{"compound": "baddeleyite-type hafnium(IV) oxide", "system": "N atom occupying an O lattice site neighboring an O monovacancy, charge +3, on the O site with 3 Hf at 2.04 to 2.14 Å, atom: Hf with 5 O at 2.06 to 2.16 Å and 1 N at 2.15 Å, 2.2 Å from the defect", "method": "r2SCAN", "net Bader charge on Hf in the ground state [e]": 2.56, "change in Hf Bader charge relative to the perfect crystal [e]": -0.09}